First-principles data

Ag2ZnIn2 (space group C2/c) by r²SCAN → bare intraband plasma frequency ħω_p 7.13 eV, smallest principal Drude plasma energy ħω_p 6.72 eV, ħω of the lowest plasmon 10.25 eV, plasmonic figure of merit −ε′/ε″ at 633 nm 1.4, solar absorptivity of the opaque material 17 %, visible light transmittance of a 10 nm film 17 %
La2Ni3RuSn4 (space group P-4m2) by r²SCAN → DOS at EF with SOC 0.54 per eV per atom
Sn₂CaK₂S₄ (space group C2/m, #12) by r²SCAN+rVV10 → number of electrons in occupied 3p states per K atom 6.0, barycentre of the filled part of the K 3p band referenced to the valence band edge Ev -14.43 eV, number of electrons in occupied 5s states per Sn atom 1.6, barycentre of the filled part of the Sn 5s band referenced to the valence band edge Ev -6.28 eV, number of electrons in occupied 5p states per Sn atom 2.0, number of electrons in occupied 3p states per S atom 5.0
OsAlSr₂O₆ (space group Fm3̄m, #225) by r²SCAN → CBM effective mass 0.95 mₑ